First-principles data

crystal	space group	case	method	remark	result
hydrogen interstitial (H_i) in amorphous Ga-Zn oxide with Ga:Zn = 2:1	-	no. of sampled sites that can trap electrons: 32, Fermi level position: CBM	HISS	a learned potential made the glass	proportion of sites with a stable charge of -1 81 %; proportion of sites with a stable charge of +1 19 %
Si	Fd3̄m, cubic	under [111] uniaxial tensile stress	r2SCAN meta-GGA	-	min. phonon freq. (15% tensile strain, small-supercell q-points, excl. Γ acoustic modes, imaginary if < 0) 4.18 THz
pristine cobalt (0001) substrate	-	I atom (bonded to 3 Co of the surface) of reacted EtI (split into C2H5 (on Co) and I (on Co)), surface coverage 1.19 nm⁻²	r2SCAN on r2SCAN+rVV10 geometries	other products may be lower	ground-state QTAIM charge of I -0.35 e; atoms-in-molecules (AIM) charge on I with the core vacancy present and its charge counted 0.01 e; Bader electrons gained by the adsorbate upon core-hole creation (overestimates the charge transfer) 0.69
GaN(0001) with H background coverage around the reaction site	-	reaction SiH4(g) + NH2* → NH(SiH3)* + H2(g) (exchange with a surface group; the two bonds swap partners) at a surface Ga atom, fractional H surface coverage 0.75, Ga-H at a neighbouring site, slab supercell with 1.05 nm² surface area per side	ωB97M-V//r2SCAN+rVV10	not checked against measurements; the surface rearranged as it relaxed	adsorption energy prior to reaction, negative for binding -0.62 eV; reaction energy with both reactants and products at infinite separation -0.57 eV; E_rxn with the gaseous product still adsorbed, relative to the separated reactants -0.84 eV; energy of desorption of the gaseous product 0.26 eV
solid Hf(C17H33N2Si2)(Me) (C17H33N2Si2 has SMILES CC(C)(C)[N-][Si](C)(C)c1cc[c-]([Si](C)(C)[N-]C(C)(C)C)c1)	-	molecular crystal, space group P21/c, 4 formula units per primitive cell, hypothetical packing copied from the Zr analogue	r2SCAN+rVV10//rev-vdW-DF2	the same calculation in rev-vdW-DF2 missed its lab check on differences between like compounds	magnitude of the static lattice energy (vibrations neglected) 124.9 kJ mol⁻¹; heat of sublimation at 298 K (approximated as static energy − 2RT) 119.9 kJ mol⁻¹
clean (110) surface of tungsten	-	reaction Mo(NtBu)2(NMe2)2 → Mo(NtBu)(NMe2)2* + NtBu* (Mo(NtBu)2(NMe2)2 = bis(tert-butylimido)bis(dimethylamido)molybdenum) at a full inhibitor layer of acetylacetone (enol) (bound by Hacac → C5H7O2* + ½ H2; 2.7 per nm²), supercell area 1.48 nm², p_gas = 10 Pa	transition-state theory on optB88-vdW//r2SCAN+rVV10	not checked against measurements; from a constrained structure, not a true saddle; with estimated vibrations	log10 of the rate constant from the adsorbed state in s⁻¹ at 250 °C -72.4
a Ga dangling bond (backed by two As and one O) near the interface of Al2O3 on Ga-terminated GaAs(001)	-	0.5 Å into the GaAs from interface 2, the lower cation-terminated (001) face of GaAs against Al2O3, total charge 0, reaction: Ga• + H2 → Ga-H + H	LC-ωPBE + transition-state theory with a kT/h prefactor	one path at one site in one model; the released atom ends up bonded, not free; not checked against measurements	log10 k_f (k_f in s⁻¹, ZPE-corrected) at 125 °C 6.1; log10 k_f (k_f in s⁻¹, ZPE-corrected) at 400 °C 9.1; log10 of the ZPE-corrected reverse rate constant in s⁻¹ at 125 °C 1.5; log10 of the ZPE-corrected reverse rate constant in s⁻¹ at 400 °C 6.4
dissociative electron ionisation of isolated Ru(N₂) (products: Ru, N₂⁺, 2 e⁻)	-	-	CCSD(T)//ωB97X-D3(BJ)	not checked against measurements; an atom's spin-orbit lowering may be too small	thermodynamic threshold energy at 0 K 16.00 eV
free-standing ZrO₂ slab (parent phase: tetragonal P42/nmc, orientation: (101), cation layers: 5)	-	indexing cell: 3.6 × 3.6 × 5.2 Å, in-plane lattice: relaxed, reference area: as cut, surfaces: bare	r2SCAN on r2SCAN+rVV10 geometries	not checked against measurements	surface energy per unit area (mean of both faces) 1.13 J/m²; relative energy with the bulk monoclinic (P21/c) phase set to zero 399.4 meV per cation; parent-crystal ΔE vs. bulk monoclinic (P21/c) 79.8 meV per cation; unsigned vacuum potential jump ΔV_vac between opposite faces 0.00 eV
O-covered Ir(111) (0.25 ML, fcc sites, 2×2)	-	C atom (bonded to 3 H and N; one of 8 alike) of intact adsorbed Sn(NMe2)4, surface coverage 0.98 nm⁻²	PBEsol ΔSCF on r2SCAN+rVV10 geometries	not checked against measurements; partly dissociated, with a bond stretched by over 18%	work-function-corrected C 1s binding energy shift (adsorbate-free surface Φ added) from C bonded to 3 H and N in tetrakis(dimethylamido)tin(IV) vapour -0.89 eV
H₃PO₄-mediated Ga–As bond scission in the GaAs model cluster Ga(OH)₂(H₂O)-AsH₂ in water	-	with 4 extra explicit water molecules and 1 M etchant, route where the new group first attaches to the metal	PBE0-D3(BJ)/SMD//B3LYP-D4	this method missed its lab check; the metal has fewer neighbors than in many solids, so may react far more easily than its film; the metal may hold too few waters; ωB97M-V's barriers on metals are below measured ones	Gibbs free energy barrier at 25 °C (largest rise from the reactants or any preceding minimum) 70.7 kJ mol⁻¹; log10 k (Eyring, per bond, k in s⁻¹, 25 °C, 1 M etchant) 0.4
hydroxylated monoclinic HfO2(-111), with 2.3 terminal OH and 2.3 bridging OH per nm²	-	band of the antisymmetric Hf-O stretch of O bonded to three Hf (mixed with the bend of OH bonded to two Hf; skeletal bend at Hf bonded to seven O; one mode per cell) at the reacting site after the step O-HfCl3* + H2O → O-HfCl2(OH)* + HCl (earlier: HfCl4 binds at O-H and loses Cl as HCl), 1.3 nm² cell	rev-vdW-DF2	such values missed their lab check in r2SCAN+rVV10; the product may have lower forms	harmonic vibrational wavenumber ν̃ 690 cm⁻¹
an O vacancy near the interface of amorphous SiO2 on amorphous InGaZnO4 (model 2)	-	1.2 Å into the amorphous InGaZnO4 from interface 1, total charge 0, reaction: the O vacancy + H2 → 2 H on its cations	r2SCAN meta-GGA	one path at one site in one model; the products have a lower arrangement; not checked against measurements	reverse activation energy 0.80 eV; E_FS − E_IS 0.29 eV
Ta3N5	Cmcm	interstitial Ni	HSE06 hybrid DFT	a lower state may be missing; this method missed its lab check on levels	zero-phonon energy for hole capture at a centre of charge +1 1.19 eV; Franck–Condon relaxation energy on hole trapping by the +1 charge state 0.90 eV; ⟨ħω⟩ (h⁺ capture, initial q = +1) 39 meV; classical nonradiative hole-trapping barrier (defect charge +1 before capture) 0.02 eV
Si(001)-(2×1) with all other surface sites capped by H	-	reaction SiH3Cl(g) → SiH3* + Cl* (dissociative adsorption; SiH3 goes to the Ge atom and Cl to the Si atom) at neighbouring atoms of two dimers in one row (bare Si and bare Ge), 2.36 nm² simulation cell	transition-state theory on r2SCAN+rVV10	this method missed its lab check on barriers	log10 r (r in s⁻¹ per free site), from the gas phase at 1 Torr and 400 °C 2.8; log10 r (r in s⁻¹ per free site), from the gas phase at 1 Torr and 600 °C 2.7; log10 r (r in s⁻¹ per free site), from the gas phase at 1 Torr and 800 °C 2.7; log10 r (r in s⁻¹ per free site), from the gas phase at 1 Torr and 1000 °C 2.7; log10[k(400 °C)/s⁻¹], starting from the adsorbed state 10.7; log10[k(600 °C)/s⁻¹], starting from the adsorbed state 11.1
amorphous indium gallium zinc oxide with an atomic ratio of In:Ga:Zn = 5:1:3	-	In atom (bonded to 5 O at 2.02 to 2.25 Å), sample 2, generated by quenching, no defect introduced	LAK on r2SCAN geometries	such values missed their lab check, which had only other elements; a learned potential made the glass; the sign means little, as η is near 1	¹¹⁵In quadrupolar coupling constant C_Q 192 MHz